| crystal | symmetry | case | method | electron affinity [eV] |
|---|---|---|---|---|
| ScCoH3 (100) | Cmcm | 3.4 Å film | DFT-HSE06 | 2.19 |
| K2Po (111) | Fm-3m | 4.8 Å film | DFT-PBEsol | 1.72 |
| Ag2HfCl6 | - | two-dimensional (2D) nanosheet | DFT-r2SCAN | 4.11 |
| LiAlSe2 (010) | Pna2_1 | 16.5 Å film | optB88-vdW | 3.08 |
| ScSeS (100) | P-1 | 3.7 Å film | AM05 | 4.29 |
| Sn3S4Se2 | - | sheet | DFT-PBEsol | 5.21 |
| SnAt2 | P6_3mc | two-dimensional (2D) nanosheet, 1 layer | DFT-r2SCAN | 3.71 |
| ordered Cs0.4Li0.6Br (010) | C2/m | 6.5 Å film | DFT-r2SCAN | 1.21 |
| α-LiMgN (110) | F-43m | 5.3 Å film | DFT-PBEsol | 3.23 |
| K3OBr | P4/mbm | (100) surface, 14.5 Å film | mBEEF | 0.96 |
| MgZn4Se4Te (010) | Cm | 8.2 Å film | HISS | 3.24 |
| Cs2AgCl (001) | Cmcm | 14.6 Å film | HISS | 1.75 |
| AgAuCl4 | - | neutral Cl on the Au site in a sheet, 36-atom cell | r²SCAN+D3(BJ)-ATM | 5.73 |
| SnPt2O6 | C2/m | sheet, 1 layer | rVV10 | 5.56 |
| BiGaO3 (001) | P2_1/c | 7.5 Å film | vdW-DF-C09 | 2.64 |
| InAl3P2Sb2 | P3m1 | (11-20) surface, 4.2 Å film | HISS+SOC | 3.50 |